DFT results

At the r2SCAN level, an O atom (bonded to 2 In and 1 Ga at 1.86 to 2.18 Å) in amorphous phase of InGaZnO₄ (270 K/ps quench) (pristine, quenched model 7) (remark: such values missed their lab check; a learned potential made the glass; the sign means little, as η is near 1) shows a NQCC C_Q for ¹⁷O of 4.41 MHz and a quadrupolar asymmetry of 0.90.